Simulation summary

| formula | symmetry | system | functional | remark | result |
|---|---|---|---|---|---|
| α-quartz silicon(IV) oxide | - | Be-on-Si substitution (Be$_{\mathrm{Si}}$), most favourable atomic arrangement for each defect charge | HSE06 | the supercell may bias an open shell's anisotropy; not checked against measurements | lowest principal value of the defect elastic dipole, q = -1, Fermi energy at the valence-band maximum (expansion positive) -3.6 eV; middle principal elastic dipole moment at charge -1, Fermi level at VBM (sign convention: positive expands the crystal) 1.3 eV; most positive principal value of the elastic dipole tensor for charge state -1, Fermi level pinned at the VBM (positive for an expansive defect) 5.1 eV |
| Zn and Si co-doped wurtzite AlN (8.33% and 8.33% of cation sites, respectively) | - | (0001) layer biaxially strained by -3%, one Al$_{40}$Zn$_4$Si$_4$N$_{48}$ quasirandom cell, no configurational averaging | r2SCAN+rVV10 | - | effective coordination of Al atoms 3.9; mean bond length around Al 1.855 angstrom; effective coordination of Zn atoms 4.0; mean bond length around Zn 1.979 angstrom; effective coordination of Si atoms 4.0; mean bond length around Si 1.757 angstrom |
| clean (2×4)-reconstructed (001) surface of InP with mixed dimers | - | neutral Bi atom on P's site, surface cell area 2.77 nm² | r2SCAN+rVV10 | - | Bader charge of the Bi atom (in the top atomic layer) -0.28 e; Bader charge of the Bi atom (in the third atomic layer) -0.48 e; Bader charge of the Bi atom (in the fifth atomic layer) -0.51 e; Bader charge of the Bi atom (in the seventh atomic layer) -0.53 e |
| Co(CO)$_3$(NO)(ads) → Co(CO)$_3$(ads) + NO(ads) on Co(0001) | - | - | optB88-vdW//rev-vdW-DF2 | this method puts whole depositions too far uphill; a ligand is bound by another atom than usual | reaction energy relative to isolated adsorbed species, without coadsorbate interactions -0.20 eV |
| interstitial carbon in the asymmetric (2 $\bar{3}$ 5)/($\bar{1}$ 0 $\bar{1}$) boundary with 104° misorientation in MnP-structured NiSi | - | ML-potential energy ranking 2 of 147 (1 = lowest energy), solute loading 0.79 atoms per nm² | r²SCAN | not checked against measurements; may depend on the cell's size | segregation energy with the solute's ground-state site in bulk NiSi taken as zero (negative when bound) -1.68 eV |
| gas-phase reaction RuF6 + NH3 → RuF5(NH2) + HF | - | - | PBE0-D3(BJ) | not checked against measurements; the functionals disagree widely | ΔH_298K for the reaction -131.9 kJ mol⁻¹; molar reaction entropy Δ_rS_m at 298 K and 1 bar 6 J/(mol K) |
| elemental ruthenium | P6$_3$/mmc | Ni solute–vacancy exchange jump into a neighboring Ru site, migration path of 2.7 Å, initial-to-final site vector (1, 1, 0) in crystal coordinates | r2SCAN + a wind-force scattering model | this method missed its lab check; its sign is often wrong in transition metals | wind effective charge–resistivity product K for current along the hop direction (negative if the atom is pushed with the electrons) -24 micro-ohm cm |
| HfO2 | Pca21 | Ta on Hf's site, net spin 0 μB at charge +1 and 1 μB at charge 0 | HSE06 | from an extrapolated curve; such barriers missed their lab check, and real ones can be far lower | E$_b$,n (classical, CC diagram, q = +1 before capture) 0.09 eV |
| otherwise clean Si(001)-2×1, with one Sn atom just under the site | - | reaction Cl* + H* → HCl(g) (recombinative desorption) at the two atoms of one dimer (Si-Cl and Si-H), 2.36 nm² cell | r2SCAN+rVV10 | this method missed its lab check on barriers; the saddle may be that of another motion | activation energy 2.59 eV; energy barrier of the reverse surface reaction, from adsorbed products 0.01 eV; energetic span δE, max(E$_j$ − E$_i$) with state j after state i, desorption included 2.87 eV |
| second transition state in the aqueous cleavage of the Si-N bond of Si(NHSiH3)(OSiH3)(OH)-NHSiH3 (a cluster model of silicon oxynitride) by water (helped by H3PO4) | - | 3 further explicit waters, etchant at 1 mol/L, associative path; at this point: H transfer | ωB97M-V/SMD//B3LYP-D4 | - | Wiberg bond index (WBI) for the Si-N bond to the departing group 0.37; charge of the central Si in Knizia's intrinsic atomic orbital scheme 1.80 e; leaving-nitrogen IAO charge -0.93 e |
| 5-layer MoS$_2$ slab with the stacking sequence AbA-BcB-CaC-AbA-BcB | - | stacking notation starts at the bottom, capitals mark anions | rev-vdW-DF2 | not checked against measurements | absolute VBM position (referenced to the vacuum above) -5.623 eV; conduction band minimum relative to the top vacuum level -4.727 eV |
| wurtzite ZnO | P63mc | S on O's site next to interstitial Li, charge +1, atom: Zn with 3 O at 1.90 to 2.03 Å, 1 S at 2.27 Å and 1 Li at 2.45 Å, 2.3 Å from the defect | PBEsol ΔSCF on r2SCAN geometries | such values missed their lab check, which had only other elements | change in zinc 2p binding energy from its perfect-crystal value 0.83 eV |
| *MoBr$_4$ → *MoBr$_3$ + *Br on Mo(110) predosed with bromine to 5.3 atoms nm⁻² | - | 1.12 nm² surface supercell | harmonic transition-state theory on RPBE//rev-vdW-DF2 | it may split as it lands; the barrier may be too high, as the path starts above the reactants' lowest state; no saddle, and the path may rise further | log₁₀ of the forward rate constant k$_f$ (s⁻¹) at 200 °C 8.7; log₁₀ of the forward rate constant k$_f$ (s⁻¹) at 300 °C 9.4; log₁₀ of the forward rate constant k$_f$ (s⁻¹) at 400 °C 9.9 |
| NiAl (CsCl structure) Σ3 (112)[1$\bar{1}$0] STGB containing Ni substituted for Al | - | number of solute atoms per unit GB area = 4.98 nm⁻² | LAK + Landauer transport | the same calculation in r2SCAN missed its lab check on pure metals' clean boundaries; the solute changed the boundary's structure; may not be converged | increase in resistance-area product over the clean boundary 0.215 fΩ m²; RA 0.521 fΩ m²; mean reflection coefficient for electrons 35.2 %; Landauer conductance divided by cross-sectional area 0.6765 ×10¹⁵ S/m² |
| a shorted capacitor of tetragonal (P4mm) PbTiO3 (001) between RuO2-ended SrRuO3(001) electrodes | - | 17 cation planes thick, ending in PbO, cubic perovskite SrRuO3 strained to fit the film, abrupt single-domain model, with Sr in place of all the outermost cations at its top interface, at the bottom electrode | spin-polarized r2SCAN+rVV10 on geometries relaxed without spin | the same calculation in r2SCAN+rVV10 missed its lab check; carriers spilled into the film in r2SCAN+rVV10, so barriers and fields reflect a pinned band edge, not the interface; sensitive to spin; a band edge is near the Fermi level in r2SCAN+rVV10, so carriers may spill into the film; includes any change in the interface's bonding | change in electron Schottky barrier height on polarization reversal (P away from minus toward the electrode) 0.91 eV |
| tmm adsorbed on Si-terminated tetragonal MoSi2(112) | - | tmm: trimethylenemethane | rev-vdW-DF2 | - | shortest C–Si bond length between adsorbate and surface 1.97 angstrom; longest intra-adsorbate C-C bond length 1.50 angstrom |
| Cl⁻ + SnCl(NH$_2$)$_2$⁺ ion-pair channel of gas-phase SnCl$_2$(NH$_2$)$_2$ under electron impact | - | - | r2SCAN-D4//ωB97X-D3(BJ) | not checked against measurements | thermochemical threshold at 0 K 7.54 eV |
| In-Ga-Zn oxide (amorphous, 3:1:1 metal atomic ratio) | - | In atom (neighbours O at 2.10, 2.12, 2.28 and 2.30 Å; nearest metal Ga at 3.22 Å; 2.1 Å from the defect) with the most spin in its sphere at an O vacancy (charge +1; the missing O was bonded to 4 In; nearest metals In at 2.1 Å, In at 2.2 Å, In at 2.6 Å, In at 2.6 Å and In at 3.7 Å) | LAK on r2SCAN geometries | a learned potential made the glass; the structure isn't a minimum in HSE06; it may ionize in a larger cell; this form is never the stable one in HSE06 | site-projected s spin magnetisation (PAW sphere) 0.085 electrons; p-projected spin density integrated over the atomic PAW sphere 0.051 electrons; d-projected spin population within the atomic PAW sphere 0.007 electrons |
| SiH$_3$(NiPr$_2$) on clean anatase TiO$_2$(101) | - | molecular adsorption, coverage 0.86 nm⁻² | r2SCAN+rVV10 | - | Bader charge on the adsorbate (net, positive for electron loss) 0.08 e; ΔE$_{vac}$ on adsorption -0.64 eV |
| hydroxylated α-Al2O3(0001), with 15.3 bridging OH per nm² | - | reaction O-H* + Si2H6 → O-SiH3* + SiH4 (first ligand exchange), 1.37 nm² cell | r2SCAN+rVV10 | - | length of the newly formed Si-O bond in the product 1.70 angstrom |
| NaCu4Sb2 | R-3m | r2SCAN structure | r²SCAN | - | Sharvin conductance per unit area through the (0001) plane 0.0458 ×10¹⁵ S/m²; Sharvin conductance per unit area through the (10$\bar{1}$0) plane 0.466 ×10¹⁵ S/m²; Sharvin conductance per unit area through the (11$\bar{2}$0) plane 0.443 ×10¹⁵ S/m²; Sharvin conductance per unit area through the (10$\bar{1}$1) plane 0.461 ×10¹⁵ S/m² |
| gas-phase dissociative electron attachment e⁻ + Si(OH)2(OEt) → Si(OH)2 + OEt⁻ | - | - | B2GP-PLYP-D3(BJ)//ωB97X-D3(BJ) | not checked against measurements | thermochemical threshold at 0 K 1.27 eV |
| Hf$_2$Si$_2$O$_5$N$_2$ with an amorphous structure | - | reaction Hf-N + NH3 → Hf-NH2 + H-N of one molecule with one Hf-N bond, single typical site: bond length 2.38 Å, Hf under attack with 4 O and 2 N neighbors, departing N with 2 Si and 2 Hf neighbors and angles to the bond of 94°, 96° and 141° | PBE0-D3(BJ) on r2SCAN+rVV10 geometries | a learned potential made the glass; the highest of 2 saddles | theoretical electronic gap of the cell at k = 0 in the transition state (TS) 4.89 eV |
| Si(111), with one H on each top Si atom | - | etch step (*Si)3Si(OH) + HF(g) → (*Si)2SiF(OH) + *SiH (HF breaking the Si-Si back bond), 1.15 nm² cell | HSE06-D3(BJ)//r2SCAN+rVV10 | its k-points omit Γ, so the gap may be too wide | theoretical initial thin-slab band gap including surface states 1.84 eV; highest occupied level of the slab relative to the vacuum level before reaction -5.22 eV; E$_{LUMO}$ (slab, before reaction, vs. vacuum) -3.38 eV; theoretical thin-slab energy gap at the reaction saddle point, taking surface states into account 1.88 eV; theoretical HOMO–LUMO gap of the thin slab with the reaction products adsorbed, including surface states 1.91 eV |
| H$_2$O$_2$ adsorbed on a β-Si$_3$N$_4$(0001) surface terminated with 6.0 OH nm⁻² and 6.0 NH nm⁻² | - | molecular adsorption, coverage 0.67 nm⁻² | HSE06-D3//r2SCAN+rVV10 | not checked against measurements; the surface is metastable, as it has a lower form | energy of adsorption, negative when adsorption is favorable -0.60 eV |
| Cu adatom on Cl-covered Cu(100) (θ = 0.25 ML) | - | - | transition-state theory on r2SCAN+rVV10 | not checked against measurements; the added element's arrangement is assumed; the prefactor is assumed, and may be tenfold off | adatom hop rate per path along the easy diffusion direction at 25 °C 7.5e+06 s⁻¹; adatom hop rate per path along the easy diffusion direction at 100 °C 1.5e+08 s⁻¹; adatom hop rate per path along the easy diffusion direction at 250 °C 4.6e+09 s⁻¹; adatom hop rate per path along the easy diffusion direction at 400 °C 3.4e+10 s⁻¹ |
| Cu4 Se3 Tl1 | P4/mmm | relaxed using the r2SCAN functional | LAK | - | ρλ along the a axis at constant λ 23.8 ×10⁻¹⁶ Ω m²; resistivity–mean free path product for transport along c, constant-λ approximation 152 ×10⁻¹⁶ Ω m²; ρ$_{0λ}$ from the directionally averaged conductivity in the constant-mean-free-path approximation 33.1 ×10⁻¹⁶ Ω m² |
| gas-phase dissociative ionization e⁻ + W(tBu)F5 → WF5⁺ + tBu + 2 e⁻ | - | - | PBE0-D3(BJ)//ωB97X-D3(BJ) | not checked against measurements | thermochemical threshold at 0 K 10.66 eV |
| glassy InGaZnO$_4$ | - | Ga atom (with a share of the trapped electrons; neighbours O at 1.89, 1.96 and 1.96 Å; nearest metal Ga at 2.51 Å; 1.84 Å from the defect) at an O vacancy (charge 0; the missing O was bonded to 1 In and 2 Ga; nearest metals Ga at 1.6 Å, Ga at 1.8 Å, In at 2.3 Å, Zn at 2.9 Å and Zn at 3.0 Å) | r²SCAN | a learned potential made the glass | number of s electrons gained within the atom's sphere on introducing the defect 0.15 |
| the gas-phase dissociative electron attachment e⁻ + S(OMe)2 → S(OMe)⁻ + OCH3 | - | - | B2GP-PLYP-D3(BJ)//ωB97X-D3(BJ) | not checked against measurements | thermochemical threshold at 0 K 1.07 eV |
| tantalum disilicide | P6$_2$22 | silicon atoms randomly occupying tantalum lattice sites, defect-to-lattice-site ratio 12.2:100, corresponding to 37% of the tantalum positions | r2SCAN on PBEsol geometries | the lattice partly rebuilt itself on relaxing | density of states at the Fermi level 0.29 states/(eV atom) |
| Si(110)-H surface | - | neutral Pb atom on Si's site, surface cell area 1.25 nm² | r2SCAN+rVV10 | this method missed its lab check | E$_{seg}$ (layer 6 → top layer), negative if favorable 0.11 eV; energy change on moving the atom from the sixth layer to the second layer -0.14 eV; subsurface segregation energy from layer 6 to layer 3, negative if favored -0.04 eV; E$_{seg}$, 6th → 4th layer (negative if favorable) -0.02 eV |